rev-vdW-DF2 predicts that trigonal Sc2Ge2Se5 (space group #164) has an atomic volume of 23 A^3/atom.

PBE gives LaPbAlNbO6 (space group P42/mmc) an atomic volume of 12 A^3/atom.

SevenNet-l3i5 (machine-learned potential) gives orthorhombic YSc2N3 (space group #71) an atomic volume of 13 A^3/atom.

PBEsol gives hexagonal Ga3PAs2 (space group #186) an atomic volume of 22 A^3/atom.